Simulation summary

At the DFT-r2SCAN level, MgAg3In3 [R-3] shows a volume of 22.2 Å³/atom.
According to DFT-HSE06, a V$_{\mathrm{Zn}}^{0}$ center in SrIrNiZn [R3m, No. 160] (supercell size: 32 atoms) has a density of states within about 0.4 eV of the Fermi level of 0.358 states/eV per atom.
At the DFT-r2SCAN level, HfZr$_{3}$Ti$_{4}$N$_{8}$ [R3m, No. 160] shows an energy of formation of -1.89 eV/atom.
At the r2SCAN+rVV10 level, Pb$_{6}$Te$_{3}$SeS$_{2}$ [Pmmm, No. 47] shows a volume of 30.7 Å³/atom.
According to DFT-HSE06, Zr$_{3}$V$_{2}$C$_{5}$ [R-3m, No. 166] (remark: doubtful: the cell's symmetry or starting geometry may have kept it from a lower structure) has a density of states within about 0.4 eV of the Fermi level of 0.240 states/eV per atom.
According to r2SCAN+D3(BJ)-ATM, the (110) surface of MgSc3Pd2 [P4/mmm] (11.9 Å film) has a density of states within about 0.2 eV of the Fermi level of 0.833 states/eV per atom.
According to DFT-r2SCAN, the (010) surface of Ba2GeO2S2 [P21/m] (6.1 Å film) has an electron affinity of 1.81 eV.
At the mTASK level, an In$_{3}$Al$_{2}$P$_{4}$As(100) slab [C2, No. 5] (film thickness 9.1 Å) shows a calculated band gap of 1.11 eV.
At the r2SCAN+D3(BJ) level, an O$_{\mathrm{F}}$ center in K$_{3}$H$_{2}$F [I4/mmm, No. 139] (1/9 substitution) shows a calculated widest gap near the Fermi level of 3.757 eV and a calculated gap between filled and empty levels of 0.656 eV.
At the HISS level, a (100) thin film of IrNi$_{4}$ (~8 Å slab cut parallel to {310} of the cubic parent structure, with Pt occupying the outermost Ni sites) shows a net moment of 0.94 μB/atom.
According to DFT-PBEsol, a neutral gallium-on-sulfur antisite defect (site 1 of 2) in GaY$_{4}$AsS$_{2}$ [#10] (periodic cell with 32 atoms) has a density of states within about 0.4 eV of the Fermi level of 0.427 states/eV per atom.
According to DFT-HSE06, a Ba$_{6}$IrPt(10-10) slab [R-3, No. 148] (film thickness 11.0 Å) has a calculated band gap of 0.00 eV.
At the DFT-PBEsol level, a V$_{\mathrm{La}}^{0}$ center (next to 5 Al, 4 Au and 2 La) in La$_{3}$AuAl$_{3}$ [C2/m, No. 12] (pure-element reservoirs, 42-atom supercell) shows a defect formation energy of 2.56 eV.
According to DFT-HSE06, a V$_{\mathrm{Y}}^{0}$ center in YPd$_{2}$Al$_{3}$ [P6/mmm, No. 191] (pure-element reservoirs, 54-atom supercell) (remark: doubtful: it includes the strain energy of another functional's geometry) has a defect formation energy of 5.05 eV.
At the BLYP level, a V$_{\mathrm{Sc}}^{0}$ center (site 3 of 3) in Sc$_{5}$ZrSb$_{6}$ [C2/m, No. 12] (supercell size: 48 atoms) shows a density of states within about 0.4 eV of the Fermi level of 0.273 states/eV per atom.
According to optB88-vdW, a KHgS(001) slab [C2/m, No. 12] (film thickness 7.1 Å) (remark: doubtful: it includes the strain energy of another functional's geometry) has a surface energy of 0.29 J/m2.
According to DFT-PBEsol, a Sr$_{5}$CaZn$_{4}$(110) slab [P4/mmm, No. 123] (film thickness 8.2 Å) has a density of states within about 0.2 eV of the Fermi level of 0.971 states/eV per atom.
According to DFT-PBEsol, a neutral Mo vacancy (next to 4 Nb and 4 Ta) in TaNb3Mo4 [Pmmm] (32-atom cell) has a density of states within about 0.4 eV of the Fermi level of 0.778 states/eV per atom.
According to DFT-HSE06, TiNbWN3 [P-6] has a density of states within about 0.4 eV of the Fermi level of 0.045 states/eV per atom.
At the BEEF-vdW level, a Ti$_{2}$TaFe(110) slab [P4/mmm, No. 123] (film thickness 10.5 Å) shows a density of states within about 0.2 eV of the Fermi level of 0.983 states/eV per atom.
According to PET-OMat-S (machine-learned potential), a N$_{\mathrm{i}}^{0}$ center in NbVB [I4/mmm, No. 139] (pure-element reservoirs, 30-atom supercell) has a defect formation energy of 0.79 eV.
At the HLE16 level, an In$_{2}$Ga$_{3}$AsSb$_{4}$(010) slab [Imm2, No. 44] (film thickness 8.8 Å) shows an electron affinity of 4.83 eV.
According to DFT-HSE06, a Li$_{\mathrm{Na}}$ center in NaLaTl$_{2}$I$_{6}$ [R3, No. 146] (1/4 substitution) has a calculated widest gap near the Fermi level of 4.138 eV and a calculated gap between filled and empty levels of 4.138 eV.
According to vdW-DF-cx, a V$_{\mathrm{Ga}}^{0}$ center (site 3 of 5) in Ba$_{2}$Ga$_{7}$Sn [P-4m2, No. 115] (supercell size: 30 atoms) has a density of states within about 0.4 eV of the Fermi level of 0.325 states/eV per atom.
At the DFT (LDA) level, a He$_{\mathrm{i}}^{0}$ center in Y$_{3}$Si$_{2}$ [P4/mbm, No. 127] (Y-rich environment, 30 atoms per supercell) (remark: doubtful: it includes the strain energy of another functional's geometry) shows a defect formation energy of 1.36 eV.
According to DFT (LDA), a (100) thin film of NbNi$_{8}$ (~11 Å slab cut parallel to {110} of the cubic parent structure, with Pd occupying the outermost Ni sites) (remark: doubtful: the smearing may have much effect on the result) has a spin polarisation near the Fermi level of -0.91 % and a largest spin moment on one atom of 0.007 μB.
At the DFT-PBEsol level, a (001) thin film of Ba$_{4}$PbAt$_{4}$ (approximately 11 Å thick, indexed in the ordered unit cell, with Br on the outermost At sites) shows an electron affinity of 2.41 eV.
At the DFT-r2SCAN level, a La$_{2}$ScGe$_{2}$(100) slab [P4/mbm, No. 127] (film thickness 7.5 Å) shows a surface energy of 1.30 J/m2.
According to PET-OMat-S (machine-learned potential), Fe$_{2}$Ir$_{2}$O$_{7}$ [Fd-3m, No. 227] (remark: not the ground state) has a volume of 10.7 Å³/atom.
At the DFT-HSE06 level, ZrAuGa [F-43m] shows a calculated smallest direct gap of 1.019 eV.
According to DFT-PBEsol, vanadium at the Cr position (site 1 of 2) in Mo$_{2}$Cr$_{2}$CN$_{3}$ [P3m1, No. 156] (doped with 12.5% vanadium) has a density of states within about 0.4 eV of the Fermi level of 0.442 states/eV per atom.
At the DFT-HSE06 level, a Ge$_{\mathrm{In}}$ center (site 1 of 4) in In$_{2}$Ga$_{2}$P$_{3}$As [Pm, No. 6] (1/8 substitution) shows a calculated widest gap near the Fermi level of 0.446 eV and a calculated gap between filled and empty levels of 0.000 eV.